ScNi2In2 (P4/nmm, #129) by r2SCAN -> CIELAB lightness 79, colour parameter a* 1, yellowness (b*) 3, chroma in the CIE L*a*b* colour space 3
La3In5 (Cmcm, #63) by r2SCAN -> CIELAB lightness 78, colour parameter a* -1, yellowness (b*) 3, chroma in the CIE L*a*b* colour space 3
Cu3V4S8 (Cm, #8) by r2SCAN -> CIELAB lightness 66, colour parameter a* -1, yellowness (b*) 6, chroma in the CIE L*a*b* colour space 6
La2Ni3PtSb4 (P-4m2, #115) by r2SCAN -> CIELAB lightness 75, colour parameter a* 0.00, yellowness (b*) 5, chroma in the CIE L*a*b* colour space 5
HfCuSn2 (P4/nmm, #129) by r2SCAN -> CIELAB lightness 78, colour parameter a* 0.00, yellowness (b*) 2, chroma in the CIE L*a*b* colour space 2
Sc5Mg2RuIr2 (P4/mbm, #127) by r2SCAN -> CIELAB lightness 78, colour parameter a* 3, yellowness (b*) 5, chroma in the CIE L*a*b* colour space 6
ScMg2Sb (P4/mmm, #123) by r2SCAN -> CIELAB lightness 73, colour parameter a* -1, yellowness (b*) 1, chroma in the CIE L*a*b* colour space 1
Sr3Au3Ge2 (Cmcm, #63) by r2SCAN -> CIELAB lightness 78, colour parameter a* -4, yellowness (b*) 9, chroma in the CIE L*a*b* colour space 9
Hf2MoGa5 (I4/mmm, #139) by r2SCAN -> CIELAB lightness 79, colour parameter a* 1, yellowness (b*) 3, chroma in the CIE L*a*b* colour space 3
Sr2Ca6Ni (Fm-3m, #225) by r2SCAN -> CIELAB lightness 86, colour parameter a* -3, yellowness (b*) 7, chroma in the CIE L*a*b* colour space 8
Sr2MgPd3Zn4 (P-4m2, #115) by r2SCAN -> CIELAB lightness 87, colour parameter a* -3, yellowness (b*) 12, chroma in the CIE L*a*b* colour space 12
Ca2Ir2Ga3Al (Cm) by r2SCAN -> CIELAB lightness 78, colour parameter a* 3, yellowness (b*) 9, chroma in the CIE L*a*b* colour space 10
LaAm3N4 (Cmmm) by r2SCAN -> CIELAB lightness 61, colour parameter a* 1, yellowness (b*) -3, chroma in the CIE L*a*b* colour space 3
EuAu2Si2 (I4/mmm, #139) by r2SCAN -> CIELAB lightness 73, colour parameter a* 0.00, yellowness (b*) -3, chroma in the CIE L*a*b* colour space 3
BaRhZn3 (C2/m) by r2SCAN -> CIELAB lightness 80, colour parameter a* -1, yellowness (b*) 3, chroma in the CIE L*a*b* colour space 3
CaZrP (P4/nmm, #129) by r2SCAN -> CIELAB lightness 64, colour parameter a* 4, yellowness (b*) -1, chroma in the CIE L*a*b* colour space 4
Y2Au2Bi (P4/mbm, #127) by r2SCAN+rVV10 -> CIELAB lightness 80, colour parameter a* 4, yellowness (b*) 1, chroma in the CIE L*a*b* colour space 4
V4W4Mo3 (I4/mmm, #139) by r2SCAN -> CIELAB lightness 80, colour parameter a* 2, yellowness (b*) 0.00, chroma in the CIE L*a*b* colour space 2
FeCo3 (I4/mmm) by r2SCAN -> CIELAB lightness 84, colour parameter a* -2, yellowness (b*) 7, chroma in the CIE L*a*b* colour space 7
PdCu4 (P42/m) by r2SCAN -> CIELAB lightness 84, colour parameter a* 1, yellowness (b*) 5, chroma in the CIE L*a*b* colour space 5
CuPtTe4 (P2/m, #10) by r2SCAN+rVV10 -> CIELAB lightness 87, colour parameter a* 0.00, yellowness (b*) 2, chroma in the CIE L*a*b* colour space 2
fluorite-type LaH2 (Fm-3m) by r2SCAN -> CIELAB lightness 67, colour parameter a* -4, yellowness (b*) 48, chroma in the CIE L*a*b* colour space 48
Cu4Se3 (Fd-3m, #227) by r2SCAN -> CIELAB lightness 50, colour parameter a* -16, yellowness (b*) -14, chroma in the CIE L*a*b* colour space 21
LiLa2Rh4As3 (P-4m2) by r2SCAN -> CIELAB lightness 73, colour parameter a* 3, yellowness (b*) -3, chroma in the CIE L*a*b* colour space 4